Computed values

[HSE] H interstitial in amorphous In-Al-Zn-O (In:Al:Zn = 3:1:2), 154-atom cell, configuration 2 (remark: a learned potential made the glass; not checked against measurements; the RPA puts such levels lower in energy): E_c − E(+1/-1) between the ground-state sites of the two charge states (q = -1: hydride only) = -0.94 eV, energy separation E_C − E_T for the +1/-1 transition between the lowest-energy sites of the two charge states = -0.52 eV
[r²SCAN] P-for-Si substitution near the HfO2/Si(001) interface, interface 1 (HfO2 on the upper Si(001) face), 0.4 Å into the Si (remark: one site in one model; shallow levels aren't counted; includes a wider rearrangement of the stack): charge state of lowest formation energy with E_F at the silicon valence band edge = 1 e, q(E_F = E_C), Si = -1 e
[ωB97M-V/SMD//B3LYP-D4] reaction of the F⁻ anion with the silicon nitride model compound SiF3-N(SiH3)2 to break the Si–N bond under aqueous conditions, associative pathway, 4 additional explicit waters, etchant concentration 1 mol/L (remark: this method missed its lab check; the change with temperature is unreliable; ωB97M-V's Si-N barriers are far below those from measured etch rates): activation free energy at 80 °C (largest rise from the reactants or any earlier minimum) = 57.6 kJ/mol, log10 k (Eyring, per bond, k in s⁻¹, 80 °C, 1 M etchant) = 4.3
[transition-state theory on r²SCAN+rVV10] B- and P-doped silica glass with B:P:Si = 3:2:14 (simulated as Si28B6P4O75), reaction Si-O + CH3OH → Si-OCH3 + H-O of one molecule with one Si-O bond, one 1.63 Å bond chosen for a low-energy saddle point, first coordination shell 4 O around the attacked Si and 1 P + 1 Si around the leaving O, whose bond angle is 151° (remark: not checked against measurements; the glass is a bond-switching model; rough, as the saddle's unstable mode wasn't resolved; no tunnelling or back reaction): log10 of the attempt frequency in s⁻¹ at 900 °C, including the zero-point energy factor = 12.3
[ωB97M-V/SMD//B3LYP-D4 with 12 explicit outer waters and a learned potential's vibrations] the aqueous conversion of [Hg(NO3)(OH)(H2O)3] (square pyramidal, singlet, ligand bound by 1 O) to [Hg(NO3)(OH)(H2O)2] (seesaw, singlet, ligand bound by 1 O), balanced by liquid water; ligand, in any protonation state: nitrate (remark: not checked against measurements; unsure by about 10 kJ/mol): standard-state Gibbs free energy change (25 °C) = 11.0 kJ/mol
[TASK on r²SCAN+rVV10 geometries] Au/o-Hf0.5Zr0.5O2/Au stack in short circuit ((001)-oriented Pca2_1 film, (110)-oriented metal), thickness = 8 cation planes, ordered alloy configuration, misfit strain applied to the fcc Au electrodes, abrupt interfaces and a single domain assumed, polarization w.r.t. nonpolar cubic fluorite (remark: the same calculation in HSE06 missed its lab check; the electrode is strained by up to 6.0%; an electrode reconstructed): Φ_n (P pointing away from the interface) = 3.50 eV, electron barrier height for polarization directed toward the interface = 3.57 eV, φ_Bp at the interface where P points from the electrode into the film = 1.91 eV, Schottky barrier for holes Φ_Bp (P toward the contact) = 1.84 eV
[HSE] m-ZrO2, Si on the Zr site paired with Ca on the Zr site, charge -1, spin 1/2, about C1 symmetry, nucleus: Ca with 7 O at 2.19 to 2.61 Å, part of the defect, 4.69 Å from the atom with the most spin (remark: this charge is never the stable one; the isotropic part lacks core polarization): principal ⁴³Ca hyperfine coupling smallest in magnitude = -0.57 MHz, principal ⁴³Ca hyperfine coupling of middle magnitude = -0.59 MHz, largest-magnitude principal value of the ⁴³Ca hyperfine tensor = -2.29 MHz
[r²SCAN+rVV10] polar orthorhombic (Pca21) ZrO2 with La on 6.25% of the cation sites and compensating vacancies on 1.56% of the O sites, clamped to the polar phase's (111) plane at +2% biaxial strain, in its own lowest orientation, one quasi-random Zr30La2O63 cell: Bader charge of La (average) = 2.15 e, Bader charge of Zr (average) = 2.69 e, Bader charge of O (average) = -1.35 e
[PBEsol ΔSCF on r²SCAN geometries] rhombohedral perovskite LaAlO3, Sr on the La site paired with Sr on the La site, charge 0, atom: Sr with 12 O at 2.58 to 2.90 Å and 2 Al at 3.23 to 3.24 Å, part of the defect (remark: such values missed their lab check, which had only other elements): Sr 3d core-level shift with respect to Sr_La in the -1 charge state = 0.31 eV
[PW6B95-D3(BJ)//ωB97X-D3(BJ)] the gas-phase silylation Ir(acac)(cod) + SiHCl3 → Ir(SiCl3)(cod) + Hacac, Hacac: acetylacetone (enol), acac: acetylacetonate, cod: 1,5-cyclooctadiene (remark: not checked against measurements; an atom bridges the metal and another atom in the product): enthalpy of reaction at 298 K = 83.0 kJ/mol
[RPBE ΔSCF on r²SCAN+rVV10 geometries] Ru(0001) surface with a 1/4 ML p(2×2) oxygen adlayer in hcp hollow sites, surface O atom (bonded to 3 Ru, and to In of the adsorbate; 0.1 Å above the adsorbate-free surface's top heavy atom) beside the adsorbed product of the step InMe3 → InMe2* + Me*, at a coverage of 0.99/nm² (remark: its lab check passed, but had no case like this; the product may have lower forms): O 1s binding energy (referenced to the Fermi level, calibrated to one measured line) = 530.71 eV
[r²SCAN-D4//ωB97X-D3(BJ)] gas-phase reaction MoO2I2 + HN(CH3)2 → MoO2(N(CH3)2)I + HI (remark: the same calculation in ωB97M-V missed its lab check on transition metals' reaction enthalpies): enthalpy of reaction at 298 K = 8.2 kJ/mol
[DD-RSH-CAM] wurtzite CdS (space group P63mc), interstitial Pt (remark: a lower state may be missing; a charge may not be stable; this method missed its lab check on levels): 300 K emission peak width (FWHM) for capture of a CBM electron by the +1 charge state = 0.37 eV
[LAK on r²SCAN geometries] amorphous oxide of In and Ga in the atomic ratio 1:2, O atom (bonded to 1 In and 2 Ga; 3.91 Å from the defect) at an O vacancy (charge +2; the missing O was bonded to 3 Ga; nearest metals Ga at 2.0 Å, Ga at 2.1 Å, Ga at 2.2 Å, In at 3.2 Å and Ga at 3.7 Å) (remark: such values missed their lab check; a learned potential made the glass; includes a lasting rearrangement of the glass): nuclear quadrupole coupling constant C_Q of ¹⁷O = 5.01 MHz
[r²SCAN+rVV10 on rev-vdW-DF2 geometries] bare WC(0001), ending in W, ordered monolayer of the phosphonic acid C18H39O3P (R-PO(OH)2 → RPO3H* + ½ H2, R = octadecyl) (remark: not checked against measurements; a small difference, which magnifies errors): ΔE_rxn per additional molecule for a coverage change from 3.42 to 3.90 nm⁻² (exothermic if negative) = -5.2 eV, ΔE_rxn per additional molecule for a coverage change from 3.90 to 4.55 nm⁻² (exothermic if negative) = -6.1 eV
[r²SCAN] amorphous oxide of Ga and Zn in the atomic ratio 1:5, Ga atom (bonded to 4 O; 3.22 Å from the defect) at an O vacancy holding one H (charge +1; as H on metal; the missing O was bonded to 1 Ga and 3 Zn; nearest metals Ga at 1.8 Å, Zn at 2.0 Å, Zn at 2.5 Å, Zn at 2.7 Å and Ga at 3.2 Å) (remark: not checked against measurements; a learned potential made the glass; without the cell's charged background, about 0.2 eV higher per unit of positive charge; with the core hole its sign may differ): Ga 1s BE shift (initial state only) vs. mean Ga BE of the defect-free film = 0.33 eV, initial-state contribution to the Ga 1s binding energy shift, referenced to the same atom with no defect present = 0.39 eV
[PBEsol on HSE06 geometries] baddeleyite-type HfO2, Ir on the Hf site, charge +2, spin 3/2, about C1 symmetry, nucleus: O with 1 Ir at 1.93 Å and 2 Hf at 2.13 Å, 1.93 Å from the atom with the most spin (remark: the ground state is unsure): isotropic ¹⁷O HFCC = -3.11 MHz, ¹⁷O anisotropic HFCC A_aniso (A∥ = A_iso + 2A_aniso) = -6.04 MHz, ¹⁷O nuclear quadrupole coupling e²Qq/h = -4.77 MHz, Voronoi spin population of the atom = 0.145 electrons
[RPBE on r²SCAN geometries] surface obtained by adding 1.5 I atoms per nm² to bare Cu(111), recoil ejection of I from the surface, I recoil perpendicular to and away from the surface, outermost site, 3 I–Cu surface bonds, cell area 0.66 nm², 0 K (remark: the same calculation in r2SCAN missed its lab check on differences between elements' cohesive energies): single-point removal energy of neutral I with no geometry optimization = 2.29 eV
[r²SCAN] wurtzite AlN, Ga on the Al site paired with C on the N site, charge -1, C3v symmetry, atom: the defect's C, with 3 Al and 1 Ga as neighbours: largest eigenvalue of the on-site force-constant matrix (all other atoms held fixed) = 26.9 eV/Å², self-force constant along the middle principal axis with the rest of the lattice frozen = 26.8 eV/Å², minimum principal value of the onsite force-constant tensor Φ_ii (all other atoms clamped) = 23.2 eV/Å²
[HSE06 on r²SCAN+rVV10 geometries] layered hexagonal phase of Al0.75Sc0.25N with zirconium on 6.25% of the cation sites and a compensating cation-vacancy concentration of 2.08% of those sites, constrained to stay flat, +1% biaxial strain relative to the wurtzite phase's (0001) plane, one Al32Sc12Zr3N48 SQS cell (remark: not checked against measurements): energy relative to the wurtzite film = 146.2 meV per formula unit
[ωB97M-V/SMD//B3LYP-D4] aqueous-phase reaction of HF with SiF3-SiH2F (Si cluster model) that breaks the Si-Si bond, associative pathway, 3 additional explicit waters, etchant concentration 1 mol/L (remark: this method missed its lab check): maximum Gibbs energy rise from the reactants or any on- or off-path minimum to a later transition state at 25 °C = 100.2 kJ/mol, log10 k (Eyring, per bond, k in s⁻¹, 25 °C, 1 M etchant) = -4.8, Eyring log(k_2/M⁻¹ s⁻¹) per bond at 25 °C and infinite dilution = -3.0
[r²SCAN] MoP (space group P-6m2, hexagonal), structure type WC, tensile axis ∥ [0001], other σ_ij = 0 (remark: not checked against measurements; in r2SCAN an instability sets in before the peak): critical engineering strain ε_c at peak tensile stress = 37.5 %
[HSE06 ΔSCF on r²SCAN+rVV10 geometries] bare GaN(10-10), surface Ga atom (bonded to 3 N, and to O of the adsorbate; 0.1 Å below the adsorbate-free surface's top heavy atom) beside intact adsorbed H2O2, coverage 1.01 per nm² (remark: its lab check passed, but had no case like this; its calibration, in a metal, may not carry over; at best metastable, as a reacted form is lower): Ga 2p3/2 binding energy (referenced to the vacuum level of the adsorbate-free surface, calibrated to one measured line) = 1122.04 eV
[optB88-vdW//rev-vdW-DF2] Si2Cl6* on Co/Si-terminated CoSi(100) precovered with 20.5 Co*/nm², surface cell area 1.17 nm² (remark: the same calculation in rev-vdW-DF2 missed its lab check on clean surfaces; it may split as it lands): E_ads (negative if bound) = -1.01 eV
[r²SCAN+rVV10//rev-vdW-DF2] SiHBr2(ads) → SiBr2(ads) + H(ads) on hexagonal MoSi2(10-11) (Si termination) (remark: not checked against measurements; the surface itself rearranges; a bond is so stretched that an adsorbate may be little more than its pieces): reaction energy with each species adsorbed separately = -0.46 eV
[r²SCAN] amorphous In-Ga-Zn oxide (In:Ga:Zn = 2:1:3), O atom (bonded to 4 Zn; 3.07 Å from the defect) at interstitial H (charge +1; as a hydroxyl; nearest metals Zn at 2.5 Å, Zn at 2.5 Å, Zn at 2.6 Å, In at 2.7 Å and In at 3.2 Å) (remark: not checked against measurements; a learned potential made the glass; includes a lasting rearrangement of the glass; without the cell's charged background, about 0.2 eV higher per unit of positive charge; with the core hole its sign may differ): O 1s BE shift (initial state only) vs. mean O BE of the defect-free film = 0.71 eV, initial-state contribution to the O 1s binding energy shift, referenced to the same atom with no defect present = 0.25 eV
[r²SCAN] Mo substituting for Al at the (211) twin boundary in θ-CuAl2, solute coverage of one atom per 0.74 nm² (remark: not checked against measurements): energy change on moving the solute from a substitutional site in bulk CuAl2 to the most stable segregation site = -0.88 eV
[PBEsol on r²SCAN geometries] Zn on Ta's site in amorphous Ir45Ta55, mean over sites (remark: not checked against measurements; a learned potential made the glass; only 2 sites gave a value): formation energy of the substitutional atom, bulk Zn and Ta references = 0.35 eV
[rev-vdW-DF2] conversion of adsorbed Hf(NH3)Cl3 to adsorbed Hf(HCl)(NH2)Cl2 on the Hf/N-terminated HfN(100) surface (remark: this method missed its lab check): activation barrier relative to the adsorbed reactant = 1.67 eV
[HSE06-D3(BJ)//r²SCAN+rVV10 with a ωB97M-V cluster correction] (100)-oriented Si0.5Ge0.5 with a 2×1 surface whose dimer atoms each carry one H, etch step (*GeH)(*Si)2Si(OH) + H2O(g) + H2O(g) → (*GeH)(*Si)Si(OH)2 + *SiH + H2O(g) (H2O breaking the Si-Si back bond, with a second H2O as the proton's relay), Si site with initial bond lengths Si–O 1.66 Å, Si–Si 2.35 and 2.36 Å, Si–Ge 2.47 Å, cleavage of the 2.36 Å bond, 1.22 nm² surface cell (remark: not checked against measurements; one random arrangement of the alloy): coadsorption energy E_coads of both reactant molecules (negative = bound) = -0.88 eV, ΔE (separated reactants → separated products) = -0.51 eV, relative energy of the adsorbed product state (separated reactants = 0) = -0.90 eV, E_des of the gaseous product = 0.38 eV
[PBEsol on HSE06 geometries] rutile SnO2, Ca on the Sn site, charge 0, spin 1, about C2v symmetry, nucleus: Sn with 6 O at 2.00 to 2.09 Å, 3.67 Å from the atom with the most spin, mean of 4 alike: Voronoi spin population of the atom = -0.001 electrons
[LAK on r²SCAN geometries] amorphous indium gallium zinc oxide with an atomic ratio of In:Ga:Zn = 2:1:1, O atom (bonded to 3 In and 1 Zn; 3.49 Å from the defect) at interstitial H (charge -1; as a hydroxyl; nearest metals Zn at 2.4 Å, Zn at 2.4 Å, Ga at 2.8 Å, In at 2.9 Å and Ga at 3.0 Å) (remark: such values missed their lab check; a learned potential made the glass; it may ionize in a larger cell; metals trap two of the electrons, and in HSE06 such forms are almost never as stable as charge +1): nuclear quadrupole coupling constant C_Q of ¹⁷O = -0.73 MHz